Calculated properties

We ran MS1 on cubic PdAl (space group P2$_1$3) (ε$_{biax}$ = -1% in the (001) plane) and found that its volume is 14.1 Å³/atom. We ran r²SCAN on Ni2Ga2Ge (space group C2/m) and found that its volume is 13.7 Å³/atom. When tetragonal B$_2$CS (space group I$\bar{4}$2d) is calculated with LDA, the volume is 8.5 Å³/atom. We ran OFR2 on cubic LaCuSn (space group F$\bar{4}$3m) and found that its volume is 24.6 Å³/atom.